DFT results

crystal & symmetry & theory & result \\
\hline
Al1 N1 Y3 & Pm$\bar{3}$m & PET-OMat-S (machine-learned potential) & max. Γ phonon freq. (computed cell) 418.5 1/cm \\
Ag2 K1 Mg2 Rb1 Te4 & C222 & PBEsol+D3(BJ) & max. Γ phonon freq. (computed cell) 268.4 1/cm \\
As1 Bi2 Cs4 P1 Sr4 & I4mm & DFT (r2SCAN) & max. Γ phonon freq. (computed cell) 186.4 1/cm; E$_{mix}$ (ref. Cs$_{2}$Sr$_{2}$AsBi and Cs$_{2}$Sr$_{2}$PBi, both P4mm) -0.176 meV per atom \\
Ag2 Fr1 Rb1 Se1 Te1 & C2/m & SG4 & max. Γ phonon freq. (computed cell) 166.0 1/cm \\
tetragonal BaPbO3 & I4/mcm & hybrid DFT (HSE06) & max. Γ phonon freq. (computed cell) 655.6 1/cm \\
As3 Ba3 N8 O6 P3 & P1 & hybrid DFT (HSE06) & max. Γ phonon freq. (computed cell) 1192 1/cm; E$_{mix}$ (ref. Ba$_{3}$P$_{6}$N$_{8}$O$_{6}$ and Ba$_{3}$As$_{6}$N$_{8}$O$_{6}$, both P$\bar{3}$) -0.815 meV per atom \\
Hg2 Mg3 O6 Zn1 & Pm & SevenNet-l3i5+D3(BJ) (machine-learned potential) & max. Γ phonon freq. (computed cell) 712.8 1/cm; E$_{mix}$ (ref. Zn$_{2}$HgO$_{3}$ and Mg$_{2}$HgO$_{3}$, both R$\bar{3}$m) 0.266 meV per atom \\
B2 Fe1 Ni2 Pt1 & Fmm2 & PET-OMat-S (machine-learned potential) & max. Γ phonon freq. (computed cell) 542.7 1/cm \\